DFT results

[GFN1-xTB (tight binding)] Pb4STe3 (R-3m), R3m order with 12% unlike pairs (remark: doubtful: it includes the strain energy of another functional's geometry): energy relative to the R-3m order = 2.799 meV/atom
[DFT (LDA)] ordered NiTe0.5Se1.5 (C2/m) (remark: doubtful: it includes the strain energy of another functional's geometry): energy relative to the R-3m order = -57.70 meV/atom